According to HSE06+D3(BJ), a neutral Sn-on-Hg antisite in SnHgSe2 (space group R3m) (28-atom cell, from the pure elements) (remark: doubtful: it includes the strain energy of another functional's geometry) has a ΔEf of -1.69 eV.
According to hybrid DFT (HSE06), a neutral missing Sn atom (v_Sn) (13-fold site) in AgSn5 (space group Fmmm) (24-atom cell, Ag-rich) (remark: doubtful: it includes the strain energy of another functional's geometry) has a ΔEf of 0.43 eV.
According to BEEF-vdW, a neutral missing Sn atom (v_Sn) in Nb4SnC2S (space group P-6m2) (32-atom cell, from the pure elements) (remark: doubtful: it includes the strain energy of another functional's geometry) has a ΔEf of 1.61 eV.
At the DFT (r2SCAN) level, a neutral missing Ga atom (v_Ga) in GaAl3Sb4 (space group Pm) (32-atom cell, from the pure elements) shows a ΔEf of 2.89 eV.